Formula  Symmetry  Case  Theory  Remark  Result
interstitial B at the Σ5 (310)[001] symmetric tilt grain boundary in fluorite CoSi2  -  1.12 solute atoms/nm²  r²SCAN + Landauer transport  this method missed its lab check on pure metals' clean boundaries; a lower structure may exist; may not be converged  specific resistance added to the clean boundary's 0.44 fΩ m²; specific resistance 2.79 fΩ m²; mean electron reflection probability 68.9 %; Landauer conductance per area 0.2470 ×10¹⁵ S/m²
the fcc Cu(111) / D023 Al3Zr(114) junction  -  listed from the bottom up, matched at 22:2 surface cells, strained by up to 2.1%, each crystal's close-packed rows turned from the last one's by 7°  PBEsol  the same calculation in r2SCAN missed its lab check; an idealized interface  work of adhesion (between the lower Cu and the upper Al3Zr) 2.88 J/m²
gas-phase reaction Al(CH3CH(CH2)CH3)2(CH3) → AlH(CH3CH(CH2)CH3)(CH3) + CH3C(CH2)CH3  -  -  ωB97M-V//PBE0-D3(BJ)  this method missed its lab check on main-group barriers  activation enthalpy at 298 K (one step) 105.4 kJ/mol
*AlH2 → *AlH + *H over Cu(111)  -  -  harmonic transition-state theory on RPBE//rev-vdW-DF2  -  log10 of the forward rate constant in s⁻¹ (200 °C) 12.8; log10 of the forward rate constant in s⁻¹ (300 °C) 12.8; log10 of the forward rate constant in s⁻¹ (400 °C) 12.9; log10 of the backward rate constant in s⁻¹ (300 °C, per site at unit coverages) 11.3
hydrogenated silicon nitride glass (SiN:H, H atomic fraction 20%) represented by Si44N62H26  -  reaction Si-H + H2S → Si-SH + H2 of one molecule with one Si-H bond, at one 1.48 Å bond picked for a low product, with the attacked Si bonded to 1 H and 3 N, and the leaving H to 1 Si, at the transition state  r²SCAN+rVV10  the glass is a bond-switching model  imaginary wavenumber with the rest of the glass held still 915 cm-1; distance from the attacked Si to the leaving H 1.68 Å; distance from the attacked Si to the molecule's S 2.42 Å; distance from the molecule's S to the transferred H 1.49 Å; distance from the leaving H to the transferred H 1.23 Å
clean Si(001)-2x1 with its in-plane lattice constant changed by −3.0%  -  reaction Ga (adatom) + Si (top layer) → Ga (top layer) + Si (adatom) (an adatom's exchange into the top layer), surface supercell of 2.22 nm²  r²SCAN+rVV10  not checked against measurements; a bare dimer is flat rather than buckled in some state  reaction energy 0.66 eV
InHBr + H⁻ channel of DEA to gaseous InH2Br  -  -  CCSD(T)//ωB97X-D3(BJ)  not checked against measurements  thermochemical threshold energy at 0 K 2.19 eV
amorphous InGaZnO4  -  O atom (bonded to 2 In and 1 Zn at 1.88 to 2.09 Å), sample 2, generated by quenching, no defect introduced  r2SCAN  such values missed their lab check; a learned potential made the glass  quadrupole coupling C_Q of ¹⁷O 5.32 MHz; field-gradient asymmetry η 0.37
V_O near the a-Al2O3/a-In3GaZn2O8 interface  -  layer: amorphous Al2O3, distance from interface 2: 0.4 Å, bonded atoms: 2 Al + 2 Zn  HSE06  one site in one model  net spin moment (charge state +1) 1 μB; shortest distance across the vacancy, Al-Zn (charge state +1) 3.08 Å; largest Hirshfeld spin of one atom, on Al (charge state +1) 0.34 μB
gas-phase reaction Ti(NMe2)3(OAc) → Ti(NMe2)3 + OAc  -  -  PBE0-D3(BJ)  not checked against measurements  bond dissociation enthalpy at 298 K 456.9 kJ/mol; reaction entropy at 298 K and 1 bar 192 J/(mol K)
bare C54-TiSi2(001)  -  full inhibitor layer of trimethoxy(propyl)silane (bound by Si(nPr)(OMe)3 → SiC5H13O2* + CH3O*), 1.57 nm² cell, 1.3 molecules per nm²  rev-vdW-DF2//r²SCAN+rVV10  r2SCAN+rVV10 missed its lab check on layers' densities and losses; sensitive to the site; the slab has a lower form  mean reaction energy per molecule -2.64 eV; reaction energy of putting back the most weakly held molecule -2.65 eV
t-Hf0.5Zr0.5O2:Sm (P42/nmc) with 12.5% Sm on the cation sublattice and 3.12% charge-compensating V_O on the O sublattice  -  fully relaxed, single Hf14Zr14Sm4O62 SQS  r²SCAN+rVV10  the tetragonal cell is distorted, and is tetragonal only on average; nearer to cubic than to tetragonal  mean Born effective charge of Sm 4.11 e; mean Born effective charge of Hf 5.24 e; mean Born effective charge of Zr 5.35 e; mean Born effective charge of O -2.66 e
wurtzite-structure BeO with 41.7% of its cation sites occupied by Mg  -  stress-free, Be28Mg20O48 SQS supercell, one configuration, monodomain  PBEsol  not checked against measurements; uncertain, as one strain is very soft  piezoelectric constant d33 17.0 pm/V; piezoelectric constant d31 -7.2 pm/V; piezoelectric constant d15 -2.8 pm/V
monoclinic CuAl(310)  C2/m, #12  outer planes as cut: Cu/Cu/Al/Cu at depths of 0.0/0.3/0.5/0.8 Å, axes: 12.1 × 4.1 × 6.9 Å  rev-vdW-DF2  not checked against measurements  work function 4.67 eV
fluorine incorporated in place of oxygen in an amorphous In-Ga-O network (In-to-Ga ratio of 1 to 5)  -  fluoride-type F with two Ga nearest neighbors (1.89, 2.20 Å), defect in the +1 state  r2SCAN  a learned potential made the glass  highest harmonic wavenumber of the defect's atoms, with the host held 424 cm-1; Bader charge of that F -0.80 e
the gas-phase ion-pair formation e⁻ + La(NH2) → La⁺ + NH2⁻ + e⁻  -  -  PBE0-D3(BJ)//ωB97X-D3(BJ)  not checked against measurements; an atom's spin-orbit lowering may be too small  thermochemical threshold energy at 0 K 8.89 eV